First-principles data

Q: What does PBEsol give for Ba3As2S8 in P-3m1 (+1.5% biaxial strain in the (0001) plane, other dimensions held)?
A: The E_onset (α = 10 μm⁻¹) is 2.858 eV, the reflectance R at λ = 589 nm is 23.04 %, the refractive index at 589 nm is 2.831, the imaginary part of the refractive index at 589 nm is 0.189, the refractive index at 193 nm is 2.001 and the imaginary part of the refractive index at 193 nm is 2.120.

Q: What does PBEsol give for ScU3Cu8Si8 in I4mm, tetragonal (ε_biax = +3% in the (001) plane)?
A: The unit-cell edge length a is 5.758 Å, the c is 18.50 Å, the density ρ is 8.079 g/cc, the mean NN distance is 2.453 Å, the minimum first-shell coordination distance d_min of Cu is 2.249 Å and the maximum distance from Cu to its first-shell neighbors is 2.389 Å.

Q: What does r²SCAN give for Ni4SnSb in P4mm, tetragonal ([001], [110] shear strain component = +1.5%)?
A: The D(E) averaged from about 0.2 eV below to about 0.2 eV above EF is 0.661 states/eV per atom, the energy difference ΔE with respect to the unstrained lattice is 0.447 meV atom⁻¹ and the shear stress is 0.654 GPa.

Task: estimate the r²SCAN result for MnRu2As in P4/mmm, tetragonal (up-up-down spin configuration).
Answer: D(E) averaged from about 0.4 eV below to about 0.4 eV above EF 0.618 states/eV per atom, degree of spin polarisation around EF 14.04 % and largest single-site spin moment (m_max) 3.677 μB

Task: estimate the r²SCAN result for ordered Mg0.5Hg0.5PbAs2 in I-4, tetragonal (constrained to the MgHgSn2As4 lattice).
Answer: mean NN distance 2.598 Å and ⟨d⟩ from the Pb site to its 4 NNs 2.676 Å

Task: estimate the r²SCAN result for rhombohedral bismuth ferrite ([1-100], [11-20] shear strain component = +1.8%) (remark: doubtful).
Answer: orientationally averaged effective hole mass (harmonic average) 1.685 mₑ

Task: estimate the PBEsol result for IrIn4 in Im-3m, cubic.
Answer: incompressibility 86 GPa

Task: estimate the HSE06 result for U3ReO12 in Im-3m, cubic ((110) biaxial strain, ε∥ = +2.25%, ε⊥ = 0).
Answer: net magnetization 0.06 μ_B/atom

Task: estimate the BEEF-vdW result for HfTi2Fe3Rh3Ga3 in Imm2 (on the lattice of HfTi2Fe3Co3Ga3).
Answer: theoretical bandgap energy 0.00 eV

Task: estimate the rev-vdW-DF2 result for Ti2Pt3S6Se4 in P3m1, trigonal.
Answer: atomic volume 19.8 Å³ per atom

Task: estimate the SevenNet-l3i5 (machine-learned potential) result for Ir3Pt9Al4 in Amm2, orthorhombic.
Answer: wavenumber of the lowest-lying optical phonon at the Brillouin zone centre (negative if imaginary) 42.44 cm⁻¹

Q: What does SCAN0 give for zinc-blende Si0.5Sn0.5 (ε_biax = +1.5% in the (111) plane)?
A: The atomic volume is 27.2 Å³ per atom.

Q: What does r²SCAN give for Sr5LaN4 in C2/m, monoclinic (ε_biax = -0.5% in the (100) plane)?
A: The atomic volume is 23.9 Å³ per atom.

Q: What does PBEsol give for MgHg2Zn3Te6 in P3m1, trigonal (ε_biax = -3.6% in the (10-10) plane) (remark: doubtful: the gap is so narrow that the bands may be inverted)?
A: The CBM effective mass is 0.05 mₑ.

Task: estimate the EAM (force field) result for Co4Pd3Cu in Immm, orthorhombic (remark: without LO-TO splitting).
Answer: highest optical phonon frequency at Γ 266 cm⁻¹

Task: estimate the r²SCAN result for Sc2CoAs in Amm2, orthorhombic (ε_biax = -1.2% in the (010) plane).
Answer: atomic volume 17.1 Å³ per atom